First-principles data

* Ba2LaOsO6 [#225]: r2SCAN energy above hull 6 meV/atom, cohesive energy 5.99 eV/atom, density 7.30 g/cm³, formation energy with spin-orbit coupling -2.673 eV/atom
* RbPuTiBr6 [#9]: r²SCAN+U+rVV10 magnetisation 0.25 T
* Ca2RhPt3Sn4 [#115]: r2SCAN unscreened plasma energy of free electrons 4.06 eV, least unscreened plasma energy over polarisations 2.13 eV, lowest plasmon 13.10 eV, plasmonic quality −ε1/ε2 at 633 nm 0.67, sunlight absorbed by an opaque piece 38 %, daylight through a 10 nm film 36 %
* NiPt2Sn4 [#12]: r2SCAN shear modulus 33.1 GPa, Young's modulus 89.1 GPa, Poisson ratio 0.35, density 10.6 g/cm³, hydrostatic bulk modulus 95.3 GPa, universal anisotropy index 3.1
* BiNi4O8 [#148]: r²SCAN+U shear modulus 70.7 GPa, Young's modulus 178 GPa, Poisson ratio 0.26, density 6.40 g/cm³, hydrostatic bulk modulus 122 GPa, universal anisotropy index 0.08
* CdIn2Te3Se [P1]: r²SCAN+rVV10 mean Bader charge (Cd) 0.62 e, mean Bader charge (In) 0.89 e, mean Bader charge (Te) -0.54 e, mean Bader charge (Se) -0.77 e
* Ba2Eu2BiSbO [#107]: r²SCAN+rVV10 states at the Fermi level per eV per atom of its element (Sb 5p) 0.005, states at the Fermi level per eV per atom of its element (O 2p) 0.009
* Tl2LaCeS4 [#10]: r²SCAN+rVV10 shifted to the HSE06 gap calculated onset above band gap 0.33 eV, onset of direct absorption at 10 per μm 5.06 eV, direct absorption at 589 nm 0.00 per μm, efficiency of an ideal solar cell 0.5 μm thick by direct absorption 4.8 %
* LiAgPuBr6 [#163]: r²SCAN+rVV10 formation energy -1.36 eV per atom
* PtAgAu4 [#36]: r2SCAN interband ε2 (3 eV) 8.5, interband ε2 (5 eV) 5.0
* Ba5Sb8S17 [#15]: r²SCAN+rVV10 formation energy -1.09 eV per atom
* Y6Sb3AsS2 [#12]: r²SCAN+rVV10 volume 25.7 Å³ per atom
* Ba2RhAg [#38]: r2SCAN sunlight absorbed by an opaque piece 48 %, daylight through a 10 nm film 31 %, width of hyperbolic range 0.00 eV, mean interband ε2 from 800 to 2500 nm 28
* Cu2HgSnTe2S2 [#5]: r²SCAN+rVV10 band centre from the Fermi level (filled shells, S 3p) -4.16 eV
* LaSbF8 [P21/m]: r²SCAN shifted to the HSE06 gap refractive index at long wavelengths 1.48, electronic permittivity 2.20, refractive index at 589 nm 1.49, birefringence at long wavelengths 0.030, birefringence at 589 nm 0.031, Abbe number 78
* Cd2TeS [P3m1]: r²SCAN+rVV10 nearest neighbours (Cd–S) 2.53 Å, nearest neighbours (Cd–Te) 2.77 Å